Within HSE06 on r²SCAN geometries, a Ga atom (bonded to 4 O at 1.79 to 1.87 Å) (the higher in coupling of 2 such) in amorphous mixed oxide of indium, gallium and zinc in the atomic proportions 2:1:2 (melt-quench model no. 4, without defects) (remark: such values missed their lab check; a learned potential made the glass) is found to have a quadrupole coupling C_Q of ⁷¹Ga of -13.8 MHz.
Within LAK on r²SCAN geometries, a Ga atom (neighbours O at 1.86, 1.87, 1.88 and 1.90 Å; nearest metal Ga at 2.89 Å; 2.11 Å from the defect) at an O vacancy (charge +2; the missing O was bonded to 3 Ga; nearest metals Ga at 1.9 Å, Ga at 2.0 Å, Ga at 2.1 Å, Ga at 2.7 Å and Ga at 2.9 Å) in amorphous Ga₂O₃ (remark: such values missed their lab check; a learned potential made the glass) is found to have a quadrupole coupling C_Q of ⁷¹Ga of -16.8 MHz and a field-gradient asymmetry η of 0.78.
Within HSE06 on r²SCAN geometries, a Ga atom (bonded to 4 O; 3.44 Å from the defect) at an O vacancy holding one H (charge -1; as H on metal; the missing O was bonded to 2 Ga and 2 Zn; nearest metals Zn at 1.9 Å, Ga at 2.1 Å, Ga at 2.1 Å, Zn at 2.2 Å and Zn at 3.2 Å) in a-Ga-Zn-O (cation ratio Ga:Zn = 1:1) (remark: such values missed their lab check; a learned potential made the glass; metals trap two of the electrons, and in HSE06 such forms are almost never as stable as charge +1) is found to have a quadrupole coupling C_Q of ⁷¹Ga of 16.7 MHz.
Within LAK on r²SCAN geometries, a Ga atom (bonded to 5 O at 1.90 to 1.99 Å) in amorphous InGaZnO4 (cooled at 3 K/ps) (defect-free, quenched sample 8) (remark: such values missed their lab check; a learned potential made the glass) is found to have a quadrupole coupling C_Q of ⁷¹Ga of -12.1 MHz.
A Ga atom (bonded to 4 O; to 5 O without the defect; 3.27 Å from the defect) at an O vacancy holding one H (charge +1; as H on metal; the missing O was bonded to 4 In; nearest metals In at 2.1 Å, In at 2.2 Å, In at 2.3 Å, In at 3.0 Å and Ga at 3.3 Å) in a-In-Ga-O (cation ratio In:Ga = 3:1) was studied in HSE06 on r²SCAN geometries (remark: such values missed their lab check; a learned potential made the glass; the sign means little, as η is near 1), where its quadrupole coupling C_Q of ⁷¹Ga equals 14.8 MHz.
A Ga atom (bonded to 4 O; 3.08 Å from the defect) at interstitial H (charge +1; as a hydroxyl; nearest metals Ga at 2.4 Å, Zn at 2.5 Å, Ga at 3.1 Å, In at 3.2 Å and Zn at 3.7 Å) in amorphous mixed oxide of indium, gallium and zinc in the atomic proportions 3:2:1 was studied in HSE06 on r²SCAN geometries (remark: such values missed their lab check; a learned potential made the glass), where its quadrupole coupling C_Q of ⁷¹Ga equals 10.2 MHz.
A Ga atom (neighbours O at 1.91, 1.95, 1.98 and 2.02 Å; H at 1.67 Å; nearest metal Ga at 2.89 Å; 1.67 Å from the defect) at an O vacancy holding one H (charge +1; as H on metal; the missing O was bonded to 2 Ga and 1 Zn; nearest metals Ga at 1.9 Å, Zn at 1.9 Å, Ga at 2.4 Å, Ga at 2.4 Å and Ga at 3.4 Å) in amorphous mixed oxide of indium, gallium and zinc in the atomic proportions 2:1:1 was studied in r²SCAN (remark: such values missed their lab check; a learned potential made the glass), where its quadrupole coupling C_Q of ⁷¹Ga equals 6.0 MHz and its field-gradient asymmetry η equals 0.73.
Within r²SCAN, a Ga atom (bonded to 5 O; 3.37 Å from the defect) at interstitial H (charge -1; as a hydroxyl; nearest metals Ga at 2.6 Å, Ga at 2.6 Å, In at 2.8 Å, Ga at 3.1 Å and Ga at 3.1 Å) in amorphous In-Ga oxide (In:Ga = 1:5) (remark: such values missed their lab check; a learned potential made the glass; metals trap two of the electrons, and in HSE06 such forms are almost never as stable as charge +1) is found to have a quadrupole coupling C_Q of ⁷¹Ga of 15.9 MHz and a field-gradient asymmetry η of 0.31.
Within LAK on r²SCAN geometries, a Ga atom (bonded to 5 O at 1.88 to 2.03 Å) in amorphous mixed oxide of indium, gallium and zinc in the atomic proportions 1:4:1 (melt-quench model no. 1, without defects) (remark: such values missed their lab check; a learned potential made the glass) is found to have a quadrupole coupling C_Q of ⁷¹Ga of -13.5 MHz.
A Ga atom (bonded to 4 O; 3.29 Å from the defect) at interstitial H (charge +1; as a hydroxyl; nearest metals In at 2.7 Å, In at 2.7 Å, In at 2.9 Å, Ga at 2.9 Å and In at 3.0 Å) in a-In-Ga-O (cation ratio In:Ga = 1:1) was studied in LAK on r²SCAN geometries (remark: such values missed their lab check; a learned potential made the glass), where its quadrupole coupling C_Q of ⁷¹Ga equals -15.8 MHz.
A Ga atom (with a share of the trapped electrons; neighbours O at 1.86, 1.88 and 1.97 Å; nearest metal In at 2.61 Å; 4.73 Å from the defect) at interstitial H (charge -1; as a hydroxyl; nearest metals In at 2.3 Å, In at 2.4 Å, In at 2.4 Å, In at 2.8 Å and In at 2.9 Å) in amorphous mixed oxide of indium, gallium and zinc in the atomic proportions 3:1:2 was studied in r²SCAN (remark: such values missed their lab check; a learned potential made the glass; it may ionize in a larger cell; metals trap two of the electrons, and in HSE06 such forms are almost never as stable as charge +1; the sign means little, as η is near 1), where its quadrupole coupling C_Q of ⁷¹Ga equals 16.4 MHz and its field-gradient asymmetry η equals 0.94.
Within LAK on r²SCAN geometries, a Ga atom (bonded to 5 O; 3.21 Å from the defect) at an O vacancy (charge 0; the missing O was bonded to 3 Ga; nearest metals Ga at 1.4 Å, Ga at 1.5 Å, Ga at 2.1 Å, Ga at 3.2 Å and Ga at 3.3 Å) in amorphous Ga-Zn oxide (Ga:Zn = 5:1) (remark: such values missed their lab check; a learned potential made the glass) is found to have a quadrupole coupling C_Q of ⁷¹Ga of 21.6 MHz.
Within r²SCAN, a Ga atom (bonded to 4 O; 4.00 Å from the defect) at an O vacancy holding two H (charge 0; as two H on metals; the missing O was bonded to 4 Ga; nearest metals Ga at 1.6 Å, Ga at 2.1 Å, Ga at 2.3 Å, Ga at 2.3 Å and Ga at 3.2 Å) in amorphous In-Ga oxide (In:Ga = 1:2) (remark: such values missed their lab check; a learned potential made the glass; the sign means little, as η is near 1) is found to have a quadrupole coupling C_Q of ⁷¹Ga of -14.3 MHz and a field-gradient asymmetry η of 0.96.
A Ga atom (bonded to 4 O at 1.83 to 1.87 Å) in amorphous In-Ga-Zn oxide (In:Ga:Zn = 1:1:2) (defect-free, quenched sample 6) was studied in HSE06 on r²SCAN geometries (remark: such values missed their lab check; a learned potential made the glass), where its quadrupole coupling C_Q of ⁷¹Ga equals -15.6 MHz.
A Ga atom (bonded to 4 O at 1.83 to 1.89 Å) in amorphous In-Ga-Zn oxide (In:Ga:Zn = 1:3:6) (defect-free, quenched sample 2) was studied in r²SCAN with semicore states (remark: such values missed their lab check; a learned potential made the glass), where its quadrupole coupling C_Q of ⁷¹Ga equals 13.6 MHz.
Within r²SCAN, a Ga atom (bonded to 4 O; 2.52 Å from the defect) at interstitial H (charge -1; as a hydroxyl; nearest metals Ga at 2.5 Å, Ga at 2.5 Å, Zn at 2.9 Å, Ga at 3.0 Å and Ga at 3.2 Å) in a-Ga-Zn-O (cation ratio Ga:Zn = 2:1) (remark: such values missed their lab check; a learned potential made the glass; metals trap two of the electrons, and in HSE06 such forms are almost never as stable as charge +1; includes a lasting rearrangement of the glass; the sign means little, as η is near 1) is found to have a quadrupole coupling C_Q of ⁷¹Ga of 14.6 MHz and a field-gradient asymmetry η of 0.91.